At the DFT (PBEsol) level, Hf2AlB6 (P6/mmm) shows a V/N of 9.3 Å3/atom.

According to DFT (PBEsol), TiNi2Pb (Fm-3m) (lattice parameters set to TiNi2Sn values) has a frequency of the lowest Γ-point optical mode (negative values denote imaginary frequencies) of 133.1 cm⁻¹.

According to DFT (r2SCAN), SnPb3Se3Te (R3m) has a computed electronic band gap of 1.14 eV.

According to DFT (PBEsol), W2ZrTiN4 (P3m1) has an electron-phonon resistivity at 300 K of 57.5 μΩ cm.

According to DFT (PBEsol), Sr2Si3Al5 (P-4m2) (remark: without LO-TO splitting) has a top zone-centre optical mode of 366 cm⁻¹.

According to PET-OMAD-S (machine-learned potential), InAl5As4Bi2 (P3m1) has a V/N of 26.3 Å3/atom.

According to hybrid DFT (HSE06), Sc2AgAl (Cmcm) (lattice parameters set to Sc2AgZn values) has a computed electronic band gap of 0.00 eV.

According to DFT (PBEsol), CdHgZn2S4 (Amm2) has a polycrystalline transverse sound velocity of 2.096 km/s and a Debye temperature derived from elastic moduli of 250.5 K.

At the DFT (r2SCAN) level, Cu3Au3Ga2 (Fmmm) (remark: doubtful) shows a length of lattice vector b of 7.977 Å and a c lattice constant of 8.000 Å.

According to SevenNet-0 (machine-learned potential), Hf2CuH2 (I4/mmm) (remark: doubtful: it relaxed to a cell whose proportions differ from the given one's by over 8%) has a bulk modulus B of 118 GPa.

At the DFT (r2SCAN) level, Hf3Ag (P4/mmm) shows a formation enthalpy of -0.03 eV atom⁻¹.

At the PBEsol+DMFT level, Ca3Cu2O5 (Immm) shows a largest local d moment surviving at long times in the paramagnet of 0.504 Bohr magnetons, a maximum equal-time d-shell moment of 0.857 Bohr magnetons and a mass enhancement factor of 4.715.

At the HISS level, HgCd4Se2Te3 (R3m) (lattice parameters set to HgZn4Se2Te3 values) shows a computed Eg^dir of 1.352 eV.

At the PET-OMat-S (machine-learned potential) level, NbIrCuAl (F-43m) shows a bulk modulus B of 192 GPa.

According to hybrid DFT (HSE06), β-Ga2Se3 (Cc) has a computed electronic band gap of 1.96 eV. When Ga2Se3 (Cc) is measured, the band gap is 2.04 eV (β, 77 K, indirect, electroabsorption).

According to hybrid DFT (HSE06), InAl3As3Bi (P3m1) has a computed Eg^dir of 0.416 eV.